Computed values

Compound	Symmetry	Theory	Result
K2CN2	C2/m	hybrid DFT (HSE06)	calculated bandgap energy 4.6 eV
CaRhSi	Pnma	DFT (r2SCAN)	solar absorptance of a flat surface 48 %; localised surface plasmon Q factor (−ε1/ε2) for 633 nm light 0.22; reflectivity at 633 nm 52 %; daylight transmittance at a film thickness of 10 nm 39 %; variation of reflectance R with polarisation at 633 nm 17 points; mean interband contribution to Im ε between 800 and 2500 nm 27.3